DFT results

1. activated complex in the gas-phase protolytic reaction between IrCl3 and N2H4 that yields Ir(NH2NH)Cl2 and HCl, step 1 of the 2-step triplet mechanism: ωB97X-D3(BJ) Ir-Cl bond length (bond that breaks during the reaction) 3.48 Å, Mayer bond order for the iridium–chlorine bond that undergoes cleavage in the reaction 0.13, H-N bond length (bond that breaks during the reaction) 1.07 Å, Mayer bond order for the hydrogen–nitrogen bond that undergoes cleavage in the reaction 0.79, iridium–nitrogen distance for the bond that the reaction forms 2.05 Å, MBO of the Ir–N bond that forms in the reaction 1.19